SrCa2SbN (P4/mmm) | r²SCAN | hydrostatic bulk modulus 57.8 GPa
BaSc4S6 (Cmcm) | r²SCAN | reflectance (450 nm) 24 % | reflectance (550 nm) 14 % | reflectance (633 nm) 13 % | reflectance (650 nm) 12 %
Co3Rh2Se8 (C2/m) | r²SCAN | states at the Fermi level per eV per atom of its element (Co 3d) 0.40 | states at the Fermi level per eV per atom of its element (Rh 4d) 0.27 | states at the Fermi level per eV per atom of its element (Se 4p) 0.29
Pd2Pt6Cu (P-6m2) | r²SCAN | resistivity times mean free path along worst axis 19.2 ×10⁻¹⁶ Ω m²
Rb(NH3)2F (C2/c) | r2SCAN+SOC | valence spin splitting 0.00 meV | valence spin splitting coefficient α 0.00 eV Å | conduction spin splitting 0.00 meV | conduction spin splitting coefficient α 0.00 eV Å
orthorhombic perovskite terbium cobaltite | HSE06 (remark: 4f levels left out) | calculated band gap 3.12 eV
ErS2 (P21/c) | r²SCAN | electron density of states mass 0.39 m_e | effective density of conduction states at 300 K 6e+18 per cm³ | distance to the next conduction band 1.17 eV | hole mass 0.31 m_e | hole density of states mass 2.1 m_e | effective density of valence states at 300 K 7.8e+19 per cm³
Ba3Ga2HfO8 (P-3m1) | r²SCAN | energy above hull 47 meV/atom | cohesive energy 5.83 eV/atom | density 6.52 g/cm³ | formation energy with spin-orbit coupling -2.906 eV/atom